DFT results

Crystal & Case & Theory & Remark & Coating-induced vacuum level shift without band bending [eV] \\
\hline
(111) face of Si with one Si–H bond per top-layer atom & ordered monolayer of the alkyne C6H10 (Si-H* + R-C≡CH → Si-CH=CHR*, R = butyl), surface density 5.21 molecules per nm², 2 in each cell & BEEF-vdW on rev-vdW-DF2 geometries & this kind of calculation missed its lab check; such changes were mostly too negative & -1.15 \\